DFT results

Crystal; Symmetry; Theory; Volume [Å³/atom]
Cs3Pb2F11; No. 139; r²SCAN; 23
SrRu6P4; No. 187; r²SCAN; 14
Sr2Sm8S9F10; I4/mmm; r²SCAN; 18
Ra2ThO4; No. 55; r²SCAN; 21
HfBrCl; No. 166; HSE06+D3; 21
Sc3PdO; No. 221; r²SCAN; 16
LaRuGa; No. 62; r²SCAN; 21
Gd3O4I; No. 119; BEEF-vdW; 21